Crystal  Symmetry  Case  Theory  Electrons' deformation potential [eV]
CuGaSeS  I212121, #24  -  strained cells' levels (r2SCAN, without spin-orbit coupling)  6.9
Ra3GaN3  Pnma, #62  temperature: 900, bands: hse06, carriers: electrons, doping: 19  strained cells' levels (r2SCAN, without spin-orbit coupling)  1.7
CsGaGe28P4  F-43m  temperature: 300, bands: hse06, carriers: electrons, doping: 19  strained cells' levels (r2SCAN, without spin-orbit coupling)  3.0
ZnAs2Cl2  R-3m, #166  temperature: 900, bands: hse06, carriers: electrons, doping: 19  strained cells' levels (r2SCAN, without spin-orbit coupling)  3.1
schafarzikite-type ZnSb2O4  -  temperature: 900, bands: hse06, carriers: electrons, doping: 19  strained cells' levels (r2SCAN, without spin-orbit coupling)  3.0
Co3Sn3Ge3IrTe6  R-3, #148  temperature: 300, bands: hse06, carriers: electrons, doping: 19  strained cells' levels (r2SCAN, without spin-orbit coupling)  2.8
Au2SbAsTe2  Cc, #9  temperature: 600, bands: hse06, carriers: electrons, doping: 19  strained cells' levels (r2SCAN, without spin-orbit coupling)  2.1
O1-NiO2  P-3m1  temperature: 600, bands: hse06, carriers: electrons, doping: 19  strained cells' levels (r2SCAN, without spin-orbit coupling)  2.3